First-principles data

Crystal, Space group, Case, Theory, Computed band gap Eg [eV]
MgZr3C, "Pm-3m, no. 221", -, HSE06, 0.00
Sr3CaSe4, Pm-3m, -, HSE06@PBE, 3.09
Cd4MgHgSe4Te2, "Pmm2, no. 25", P = 3 GPa, LAK, 1.07
Ti3AsO2, P-3m1, on the lattice of Ti3PO2, HSE06, 0.00
Ti2MnFeIr2Al2, "P-4m2, no. 115", -, r2SCAN+rVV10, 0.00
NbMo8, "I4/mmm, no. 139", under biaxial strain of +1% in the (001) plane, HSEsol, 0.00
HfTaCN, "P3m1, no. 156", in the HfMoCN lattice, HSE06, 0.00
AgTe2O5, "C2/c, no. 15", under biaxial strain of +1.6% in the (001) plane, rev-vdW-DF2, 0.00